Computed values

DFT-PBEsol gives Ti2MoSb (space group P4/mmm, no. 123) a ΔE_f of -0.37 eV per atom. BEEF-vdW predicts that YCuMoWO8 (space group P1) has a ΔE_f of -2.26 eV per atom. PET-OMat-S (machine-learned potential) gives CdSn5Se6 (space group C2/m, no. 12) a ΔE_f of -0.44 eV per atom. DFT-r2SCAN predicts that K2Pd3Te4 (space group Fmmm, no. 69) has a ΔE_f of -0.71 eV per atom. PET-MAD-S 1.6 (machine-learned potential) gives W3GeSi5 (space group I4mm, no. 107) a ΔE_f of -0.23 eV per atom. r2SCAN+D3(BJ)-ATM predicts that TlSe-type In0.5Ga0.5Se has a ΔE_f of -0.63 eV per atom. SCAN gives Ca3NbVO8 (space group Cm, no. 8) (remark: doubtful: it includes the strain energy of another functional's geometry) a ΔE_f of -3.09 eV per atom. DFT-PBEsol predicts that ordered CdSnSe1.25S0.25Te0.5 (space group I4mm, no. 107) has a ΔE_f of -0.39 eV per atom.